Simulation summary

tetragonal GeHf4O16Si2Sn in P-4m2 by r2SCAN meta-GGA (remark: doubtful: it includes the strain energy of another functional's geometry) => energy of mixing from Hf2SnSiO8 and Hf2GeSiO8 in the I-4m2 structure 2.380 meV/atom